low cristobalite (SiO2); non-SCC DFTB (tight binding); energy relative to the P1 structure -24.94 meV/atom